Simulation summary

[transition-state theory with Eckart tunneling on ωB97M-V//ωB97X-D3(BJ) (ωB97X-V for some structures)] gas-phase reaction MoO2(acac)2 + cyclo[NHSiH2NHSiH2] → MoO2(cyclo[NSiH2NHSiH2])(acac) + Hacac, second reactant: a molecular model of a silazane ring of two Si; surface modeled: silicon nitride; Hacac: acetylacetone (enol), acac: acetylacetonate (remark: not checked against measurements; a structure keeps a stray imaginary mode): log10 of the fraction of collisions leading to reaction at 100 °C (high-pressure limit) = -7.6, log10 of the fraction of collisions leading to reaction at 200 °C (high-pressure limit) = -7.3, log10 of the fraction of collisions leading to reaction at 300 °C (high-pressure limit) = -7.1, log10 of the fraction of collisions leading to reaction at 400 °C (high-pressure limit) = -7.0
[r2SCAN+rVV10] an O vacancy near the interface of SiO2 on the polar faces of Al0.25Ga0.75N, 5.9 Å into the amorphous SiO2 from interface 1, the metal face, (0001), of Al0.25Ga0.75N against SiO2, total charge 0, reaction: among the atoms of Si-Si + H2, a step that breaks H-H and forms Si-H and Si-H (remark: one path at one site in one model; may include a change elsewhere in the stack; the reactants have a lower arrangement; not checked against measurements): energy change of the reaction (products minus reactants) = -2.82 eV